DFT results

r²SCAN+rVV10 predicts that polar orthorhombic (Pca21) ZrO<sub>2</sub> with Sr on 3.12% of the cation sites and compensating vacancies on 1.56% of the O sites ((111) layer biaxially strained by +3%, one Zr<sub>31</sub>SrO<sub>63</sub> quasirandom cell, no configurational averaging) has a Q<sub>Bader</sub>(Sr), mean of 1.60 e, a Q<sub>Bader</sub>(Zr), mean of 2.69 e and a Q<sub>Bader</sub>(O), mean of -1.35 e.
r²SCAN+rVV10 predicts that tetragonal (P42/nmc) HfO2 with Sr on 3.12% of the cation sites and compensating vacancies on 1.56% of the O sites (clamped to the polar phase's (111) plane at +1% biaxial strain, in its own lowest orientation, one quasi-random Hf31SrO63 cell) (remark: the tetragonal cell is distorted, and is tetragonal only on average) has a Q<sub>Bader</sub>(Sr), mean of 1.60 e, a Q<sub>Bader</sub>(Hf), mean of 2.73 e and a Q<sub>Bader</sub>(O), mean of -1.37 e.
r²SCAN+rVV10 predicts that polar orthorhombic (Pca21) Hf0.25Zr0.75O2 with Sr on 3.12% of the cation sites and compensating vacancies on 1.56% of the O sites (stress-free, one quasi-random Zr24Hf7SrO63 cell) has a Q<sub>Bader</sub>(Sr), mean of 1.59 e, a Q<sub>Bader</sub>(Zr), mean of 2.68 e, a Q<sub>Bader</sub>(Hf), mean of 2.73 e and a Q<sub>Bader</sub>(O), mean of -1.35 e.
r²SCAN+rVV10 gives polar orthorhombic (Pca21) ZrO<sub>2</sub> with Sr on 3.12% of the cation sites and compensating vacancies on 1.56% of the O sites (fully relaxed, single Zr<sub>31</sub>SrO<sub>63</sub> SQS) a Q<sub>Bader</sub>(Sr), mean of 1.59 e, a Q<sub>Bader</sub>(Zr), mean of 2.69 e and a Q<sub>Bader</sub>(O), mean of -1.35 e.
r²SCAN+rVV10 gives (Sr, Mo) co-doped monoclinic ZrO<sub>2</sub> (P21/c) with 3.12% Sr and 3.12% Mo on the cation sites (fully relaxed, single Zr<sub>30</sub>SrMoO<sub>64</sub> SQS) a Q<sub>Bader</sub>(Sr), mean of 1.58 e, a Q<sub>Bader</sub>(Zr), mean of 2.68 e, a Q<sub>Bader</sub>(Mo), mean of 2.84 e and a Q<sub>Bader</sub>(O), mean of -1.33 e.
r²SCAN+rVV10 gives Sr-substituted Pbca Hf<sub>0.5</sub>Zr<sub>0.5</sub>O<sub>2</sub> (antipolar orthorhombic), Sr/(all cations) = 6.25%, compensating O vacancy site fraction = 3.12% (fully relaxed, single Hf<sub>15</sub>Zr<sub>15</sub>Sr<sub>2</sub>O<sub>62</sub> SQS) a Q<sub>Bader</sub>(Sr), mean of 1.60 e, a Q<sub>Bader</sub>(Hf), mean of 2.72 e, a Q<sub>Bader</sub>(Zr), mean of 2.68 e and a Q<sub>Bader</sub>(O), mean of -1.36 e.
r²SCAN+rVV10 gives tetragonal P42/nmc HfO<sub>2</sub> with Sr substituting 6.25% of the cation sites and charge-compensating vacancies on 3.12% of the O sites (epitaxial constraint: polar phase (111), biaxial strain +2%, orientation of lowest energy for this phase, 1 SQS, Hf<sub>30</sub>Sr<sub>2</sub>O<sub>62</sub>) (remark: the tetragonal cell is distorted, and is tetragonal only on average) a Q<sub>Bader</sub>(Sr), mean of 1.60 e, a Q<sub>Bader</sub>(Hf), mean of 2.73 e and a Q<sub>Bader</sub>(O), mean of -1.37 e.
r²SCAN+rVV10 predicts that monoclinic ZrO<sub>2</sub> (P21/c) with compensating vacancies on 3.12% of the O sites and 6.25 cat.% Sr successively filling adjacent cation planes perpendicular to the b axis of the polar phase (supercell of Zr<sub>30</sub>Sr<sub>2</sub>O<sub>62</sub>, σ<sub>ij</sub> = 0 for all components) has a Q<sub>Bader</sub>(Sr), mean of 1.59 e, a Q<sub>Bader</sub>(Zr), mean of 2.67 e and a Q<sub>Bader</sub>(O), mean of -1.34 e.
r²SCAN+rVV10 predicts that tetragonal P42/nmc Hf<sub>0.5</sub>Zr<sub>0.5</sub>O<sub>2</sub> with Sr substituting 3.12% of the cation sites and charge-compensating vacancies on 1.56% of the O sites (epitaxial constraint: polar phase (111), biaxial strain -2%, orientation of lowest energy for this phase, 1 SQS, Zr<sub>16</sub>Hf<sub>15</sub>SrO<sub>63</sub>) (remark: the tetragonal cell is distorted, and is tetragonal only on average) has a Q<sub>Bader</sub>(Sr), mean of 1.59 e, a Q<sub>Bader</sub>(Hf), mean of 2.73 e, a Q<sub>Bader</sub>(Zr), mean of 2.69 e and a Q<sub>Bader</sub>(O), mean of -1.36 e.
r²SCAN+rVV10 predicts that polar orthorhombic (Pca21) HfO<sub>2</sub> with Sr on 9.38% of the cation sites and compensating vacancies on 4.69% of the O sites (fully relaxed, single Hf<sub>29</sub>Sr<sub>3</sub>O<sub>61</sub> SQS) (remark: the polar phase is strongly distorted) has a Q<sub>Bader</sub>(Sr), mean of 1.60 e, a Q<sub>Bader</sub>(Hf), mean of 2.72 e and a Q<sub>Bader</sub>(O), mean of -1.37 e.
r²SCAN+rVV10 predicts that polar orthorhombic (Pca21) ZrO<sub>2</sub> with Sr on 6.25% of the cation sites and compensating vacancies on 3.12% of the O sites (fully relaxed, single Zr<sub>30</sub>Sr<sub>2</sub>O<sub>62</sub> SQS) has a Q<sub>Bader</sub>(Sr), mean of 1.60 e, a Q<sub>Bader</sub>(Zr), mean of 2.68 e and a Q<sub>Bader</sub>(O), mean of -1.35 e.
r²SCAN+rVV10 gives tetragonal P42/nmc Hf<sub>0.75</sub>Zr<sub>0.25</sub>O<sub>2</sub> with Sr substituting 3.12% of the cation sites and charge-compensating vacancies on 1.56% of the O sites (fully relaxed, single Hf<sub>23</sub>Zr<sub>8</sub>SrO<sub>63</sub> SQS) (remark: the tetragonal cell is distorted, and is tetragonal only on average) a Q<sub>Bader</sub>(Sr), mean of 1.60 e, a Q<sub>Bader</sub>(Hf), mean of 2.73 e, a Q<sub>Bader</sub>(Zr), mean of 2.69 e and a Q<sub>Bader</sub>(O), mean of -1.36 e.